First-principles data

| formula | space group | case | method | result |
|---|---|---|---|---|
| (H3O)Cl3·H2O | Pc | - | r2SCAN | mean atomic volume 15.0 Å3/atom |
| CrVO4 | I41md | element: Cr | PBEsol+U+V (U and V by linear response) | highest PBEsol+U+V on-site magnetic moment 2.43 μB |